Compound; Space group; System; Theory; Remark; Result
Mg₂InVO₆; #146; -; LDA+U; -; hole conductivity effective mass (directional harmonic mean) 1.248 m_e
La₄GaSnGe₄; #83; -; DFT-PBEsol; doubtful; DOS within ~0.2 eV of E_F 0.464 states/eV per atom
FeSn₄; #124; +1% biaxial strain in the (001) plane; N12; -; theoretical band gap 0.0 eV
Sr₂CoAuIn₄; #38; -; MACE-MPA-0 (machine-learned potential); without LO-TO splitting; highest-frequency Γ mode without LO–TO splitting 141 cm⁻¹
ordered Rb₀.₅Na₂.₅As; #71; +1% biaxial strain in the (010) plane; hybrid DFT (HSE06); -; "a-axis lattice constant 5.039 angstrom; cell length b 8.917 angstrom; length of lattice vector c 11.60 angstrom; ρ_calc 2.233 g cm⁻³; mean NN distance 3.024 angstrom; minimum distance from Rb to its nearest neighbors 3.828 angstrom"
WCu₆Al₅; #65; -; DFT (r2SCAN); -; "ρ_calc 7.357 g cm⁻³; mean NN distance 2.496 angstrom; average of the 14 shortest interatomic distances from the W site 2.755 angstrom"
SnTiCl₆; #225; -; optB86b-vdW; -; formation energy per atom -1.4 eV atom⁻¹
Co₆Al; #148; at 1.5 GPa; DFT-PBEsol; -; V/N 11 Å³/atom